First-principles data

Within RPBE, tin segregated at the Mo(001)∥TiN(001) coincidence interface (0.79 nm² of interface per solute atom, surface cell ratio 8:9, relative rotation 45°, residual TiN strain -0.7% / -0.7%) (remark: the same calculation in r2SCAN missed its lab check; an idealized interface, with no sites tried inside the TiN) is found to have a change in ideal work of separation per segregant atom, Rice-Wang thermodynamic model, segregant on the TiN fracture surface (negative if embrittling) of 1.12 eV.
Within optB88-vdW//rev-vdW-DF2, SiI3OCH(CH2N(CH3)2)(CH3)* on NiSi(111) (Ni/Si termination) (remark: the same calculation in rev-vdW-DF2 missed its lab check on binding energies) is found to have an adsorption Gibbs free energy ΔG_ads(T, p) at T = 200 °C and p = 10 Pa, harmonic approximation of -0.29 eV, an adsorption Gibbs free energy ΔG_ads(T, p) at T = 300 °C and p = 10 Pa, harmonic approximation of 0.03 eV and an adsorption Gibbs free energy ΔG_ads(T, p) at T = 400 °C and p = 10 Pa, harmonic approximation of 0.35 eV.
Within r2SCAN ΔSCF on r2SCAN+rVV10 geometries, an In atom (in C2H6In; bonded to 2 C, and to 3 Ir of the surface) of the adsorbed product of the step InMe3 → InMe2* + Me* on uncovered (111) face of iridium (0.98 nm⁻² coverage) (remark: its lab check passed, but had no case like this; its calibration, in a metal, may not carry over; the product may have lower forms) is found to have an In 3d5/2 core-level binding energy (CLBE, Fermi-level reference, aligned to one measured peak) of 443.40 eV.
the elementary step CHCHCCHCHC* → CCHCHCCHC* + H* over the silicon-terminated (021) facet of C49-phase TiSi2 (axis convention a < c < b) was studied in harmonic transition-state theory on RPBE//rev-vdW-DF2 (remark: the surface itself rearranges), where its lg(k_fwd/s⁻¹) at 200 °C equals 7.2, its lg(k_fwd/s⁻¹) at 300 °C equals 8.4 and its lg(k_fwd/s⁻¹) at 400 °C equals 9.2.
Within harmonic transition-state theory on RPBE//rev-vdW-DF2, the decomposition of surface-bound NHNH to surface-bound NHN and hydrogen adatom on Mo(111) is found to have a lg(k_fwd/s⁻¹) at 200 °C of 5.5, a lg(k_fwd/s⁻¹) at 300 °C of 6.8, a lg(k_fwd/s⁻¹) at 400 °C of 7.8, a common logarithm of the rate constant of the back reaction in s⁻¹ per site, at 300 °C and unit coverages of 3.4 and a log10 γ at 300 °C, γ = reaction probability per gas-surface collision of 0.0.
the H-elimination step cyclo[C(CH2CH3)CH2CH2CH2CH2]* → cyclo[C(CH2CH3)CH2CH2CH2CH]* + H* on an Rh(211) slab was studied in optB88-vdW//rev-vdW-DF2 (remark: the same calculation in rev-vdW-DF2 missed its lab check), where its transition-state energy relative to the adsorbed reactant equals 0.07 eV.
The H interstitial complexed with substitutional Se in silicon-I (charge +1, atom: Se with 4 Si at 2.44 to 3.15 Å, part of the defect) was studied in r2SCAN ΔSCF (remark: such values missed their lab check, which had only other elements; one k-point can split like atoms by about 0.3 eV; less sure, as charge may have moved towards the hole), where its Se 3d core-level shift with respect to Se_Si in the 0 charge state equals 0.53 eV and its final-state contribution to the Se 3d core-level shift relative to Se on the Si site in charge state 0 equals 0.24 eV.
the gas-phase dissociative electron attachment e⁻ + O2 → O⁻ + O (parent molecule: oxygen) was studied in PBE0-D3(BJ)//ωB97X-D3(BJ) (remark: not checked against measurements), where its minimum energy thermochemically required for the reaction at 0 K equals 3.91 eV.
Within r2SCAN + spin-orbit coupling, L12 TiPd3 (crystal structure from r2SCAN) is found to have an average Fermi velocity of 4.55 ×10⁵ m/s.
Within rev-vdW-DF2, RuO(CH2CHCHCH2) adsorbed on Ru(0001) is found to have a Ru–O bond length in the adsorbate of 1.84 Å.
the gas-phase dissociative electron attachment e⁻ + EtCp → C5H4 (SMILES [C]1C=CC=C1) + C2H5⁻ (parent molecule: ethylcyclopentadienyl radical) was studied in CCSD(T)//ωB97X-D3(BJ) (remark: not checked against measurements), where its minimum energy thermochemically required for the reaction at 0 K equals 4.64 eV.
Within DFT (r2SCAN), Mg solute at the Σ13 (320)/[001] symmetrical tilt grain boundary of fcc Cu (substituted for the most compressed Cu atom, one solute atom per 0.69 nm² of grain boundary) (remark: this method missed its lab check) is found to have a dopant or impurity segregation energy, bulk Cu substitutional site as zero (negative if trapped) of 0.17 eV.
Within hybrid DFT (HSE06), substitutional N on the O site in amorphous Ga-Zn-O (Ga:Zn = 1:5) (oxygen site, original nearest neighbors: Ga 1.81 Å, Zn 1.86 Å, Zn 1.92 Å) (remark: a learned potential made the glass; not checked against measurements, and a related check on crystals missed; a single hole may be bound too weakly; one site in one model) is found to have a transition level ε(0/-) measured down from the CBM of 0.59 eV and a transition level ε(0/-) measured from the VBM of 1.95 eV.
the gas-phase reaction Ir(hfac)(CO)2 → Ir(CF3)(CO)2 + CF3C(O)CHCO (hfac: hexafluoroacetylacetonate) was studied in CCSD(T)//PBE0-D3(BJ) (remark: the same calculation in ωB97M-V missed its lab check on main-group barriers; the saddle lies below the separated products; a bond opens before this saddle, over an unknown barrier), where its Eyring activation enthalpy at 298 K (single step) equals 255.9 kJ mol⁻¹.
Within ωB97M-V/C-PCM//B3LYP-D4, OH⁻-mediated In–As bond scission in the InAs model cluster In(OH)2(H2O)-AsH2 in water (3 further explicit waters, etchant at 1 mol/L, an alternative to the lowest path found, hydrolysis) (remark: this method missed its lab check; the metal has fewer neighbors than in many solids, so may react far more easily than its film; the metal may hold too few waters; ωB97M-V's barriers on metals are below measured ones) is found to have a ΔG‡(25 °C, largest rise from reactants or any earlier minimum) of 113.7 kJ mol⁻¹.
A Zn atom (bonded to 5 O; 3.03 Å from the defect) at interstitial H (charge +1; as a hydroxyl; nearest metals Ga at 2.3 Å, Ga at 2.5 Å, Ga at 2.5 Å, In at 2.6 Å and Zn at 3.0 Å) in In-Ga-Zn oxide (amorphous, 2:2:1 metal atomic ratio) was studied in HSE06 on r2SCAN geometries (remark: such values missed their lab check; a learned potential made the glass), where its C_Q (e²qQ/h) of ⁶⁷Zn equals 13.0 MHz.